Calculated properties

1. ScNbGe2F6 (#38): rVV10 formation energy per atom -2.30 eV atom⁻¹
2. tetragonal WSi2 (I4/mmm): DFT (PBE) formation energy per atom -0.34 eV atom⁻¹; vs experimental value: formation enthalpy -22 kcal/mol, or -0.318 eV/atom (C11 tetragonal)
3. In4AuSb5 (#160): vdW-DF formation energy per atom -0.03 eV atom⁻¹
4. AlB5N4P2 (#156): PBE+D3 (remark: doubtful: it includes the strain energy of another functional's geometry) formation energy per atom -0.24 eV atom⁻¹
5. ZrTi3Si4 (#25): DFT-LDA formation energy per atom -0.60 eV atom⁻¹
6. TaNb2Sb3 (#8): PET-OMat-S+D3(BJ) (machine-learned potential) formation energy per atom -0.12 eV atom⁻¹
7. Mo3ReS5Se3 (#6): DFT (PBE) (remark: doubtful: it includes the strain energy of another functional's geometry) formation energy per atom -0.63 eV atom⁻¹
8. Ti3Si3N8 (P-6): RPBE (remark: doubtful: it includes the strain energy of another functional's geometry) formation energy per atom -0.90 eV atom⁻¹